Formula  Symmetry  Functional  Remark  Excess enthalpy over a mechanical mixture of Amm2 Ga4PAs3 and Amm2 Al4PAs3 [meV/atom]
orthorhombic ordered Al0.5Ga0.5P0.25As0.75  #38  PBE  doubtful: it includes the strain energy of another functional's geometry  2.084